Simulation summary

Crystal  Space group  Method  Shear modulus (Hill average) [GPa]  Young's modulus (Hill average) [GPa]
PdAgSn8  #21  MACE-MPA-0 (machine-learned potential)  7.05  20.18